{"compound": "Zn3Ti2O7", "space_group": "Cmc21", "system": "(401) surface", "method": "DFT (r2SCAN)", "surface formation energy [J m⁻²]": 1.22}
{"compound": "spinel SnInCuS4(101) slab", "space_group": "#74", "method": "DFT (r2SCAN)", "surface formation energy [J m⁻²]": 0.50}
{"compound": "Ta-Mn-Co compound TaMnCo4", "space_group": "#216", "system": "(100)-oriented surface", "method": "DFT (r2SCAN)", "surface formation energy [J m⁻²]": 2.63}
{"compound": "Sr2RhHfO6 (strontium rhodium hafnium oxide)", "space_group": "#14", "system": "(100)-oriented surface", "method": "DFT (r2SCAN)", "surface formation energy [J m⁻²]": 1.50}
{"compound": "FeCoSi (iron cobalt silicide)", "space_group": "#12", "system": "(100)-oriented surface", "method": "DFT (r2SCAN)", "surface formation energy [J m⁻²]": 1.84}
{"compound": "Sc3NiSn2", "space_group": "Pnma", "system": "(101) surface", "method": "r2SCAN+rVV10", "surface formation energy [J m⁻²]": 1.25}
{"compound": "Mn6Co5Ge (manganese cobalt germanide)", "space_group": "#65", "system": "(100)-oriented surface", "method": "DFT (r2SCAN)", "surface formation energy [J m⁻²]": 2.17}
{"compound": "ZrSi2", "space_group": "Cmcm", "system": "(021) surface", "method": "DFT (r2SCAN)", "surface formation energy [J m⁻²]": 1.44}
{"compound": "ordered Ga1.5Al0.5O3(0001) slab", "space_group": "#148", "method": "DFT (r2SCAN)", "surface formation energy [J m⁻²]": 1.14}
{"compound": "OsAl", "space_group": "Pm-3m", "system": "(110) surface", "method": "DFT (r2SCAN)", "surface formation energy [J m⁻²]": 2.65}
{"compound": "ScVO4 (scandium vanadium oxide)", "space_group": "#63", "system": "(112)-oriented surface", "method": "DFT (r2SCAN)", "surface formation energy [J m⁻²]": 0.65}
{"compound": "Pd5B (palladium boride)", "space_group": "#12", "system": "(001)-oriented surface", "method": "DFT (r2SCAN)", "surface formation energy [J m⁻²]": 1.39}
{"compound": "Fe-Pt compound Fe7Pt6", "space_group": "#166", "system": "(11-20)-oriented surface", "method": "DFT (r2SCAN)", "surface formation energy [J m⁻²]": 1.96}
{"compound": "Ag2S3 (silver sulfide)", "space_group": "#15", "system": "(11-1)-oriented surface", "method": "DFT (r2SCAN)", "remark": "may be polar", "surface formation energy [J m⁻²]": 0.31}
{"compound": "Na2HgF6", "space_group": "Pnnm", "system": "(101) surface", "method": "DFT (r2SCAN)", "surface formation energy [J m⁻²]": 0.32}
{"compound": "Fe5B2 (iron boride)", "space_group": "#65", "system": "(111)-oriented surface", "method": "r2SCAN+rVV10", "surface formation energy [J m⁻²]": 2.87}
{"compound": "Ca3SnTe4 (calcium tin telluride)", "space_group": "#123", "system": "(210)-oriented surface", "method": "DFT (r2SCAN)", "surface formation energy [J m⁻²]": 0.44}
{"compound": "CsSn6Te8 (cesium tin telluride)", "space_group": "#147", "system": "(11-20)-oriented surface", "method": "r2SCAN+rVV10", "surface formation energy [J m⁻²]": 0.28}
{"compound": "Hf2S", "space_group": "P63/mmc", "system": "(10-11) surface", "method": "DFT (r2SCAN)", "surface formation energy [J m⁻²]": 1.91}
{"compound": "Ba5Ir6O18 (barium iridium oxide)", "space_group": "#204", "system": "(110)-oriented surface", "method": "DFT (r2SCAN)", "remark": "perhaps lowered by a distortion", "surface formation energy [J m⁻²]": 0.90}
{"compound": "Pd-Ag-Bi compound Pd3AgBi", "space_group": "#11", "system": "(101)-oriented surface", "method": "r2SCAN+rVV10", "surface formation energy [J m⁻²]": 1.33}
{"compound": "AgMgGaTe3", "space_group": "Cm", "system": "(010) surface", "method": "r2SCAN+rVV10", "surface formation energy [J m⁻²]": 0.38}
{"compound": "BaIn2Te4 (barium indium telluride)", "space_group": "#66", "system": "(131)-oriented surface", "method": "DFT (r2SCAN)", "surface formation energy [J m⁻²]": 0.30}
{"compound": "CaPdAlSi2 (calcium palladium aluminum silicide)", "space_group": "#119", "system": "(112)-oriented surface", "method": "DFT (r2SCAN)", "surface formation energy [J m⁻²]": 1.08}
{"compound": "MgZn4Se5", "space_group": "I-4", "system": "(310) surface", "method": "r2SCAN+rVV10", "surface formation energy [J m⁻²]": 0.67}
{"compound": "MnFe3Si4 (manganese iron silicide)", "space_group": "#146", "system": "(21-31)-oriented surface", "method": "DFT (r2SCAN)", "surface formation energy [J m⁻²]": 2.14}
{"compound": "Cs2In7Sb (cesium indium antimonide)", "space_group": "#115", "system": "(001)-oriented surface", "method": "DFT (r2SCAN)", "surface formation energy [J m⁻²]": 0.42}
{"compound": "ZnCl2 (zinc chloride)", "space_group": "#122", "system": "(101)-oriented surface", "method": "r2SCAN+rVV10", "surface formation energy [J m⁻²]": 0.39}
{"compound": "Ti-Rh compound Ti4Rh3", "space_group": "#139", "system": "(105)-oriented surface", "method": "DFT (r2SCAN)", "surface formation energy [J m⁻²]": 1.98}
{"compound": "La-Zn-Al compound LaZnAl3", "space_group": "#107", "system": "(112)-oriented surface", "method": "DFT (r2SCAN)", "surface formation energy [J m⁻²]": 0.98}
{"compound": "Fe2Pt3Al", "space_group": "Cmmm", "system": "(132) surface", "method": "DFT (r2SCAN)", "surface formation energy [J m⁻²]": 1.64}
{"compound": "GeAs2S6", "space_group": "R3", "system": "(10-17) surface", "method": "r2SCAN+rVV10", "surface formation energy [J m⁻²]": 0.35}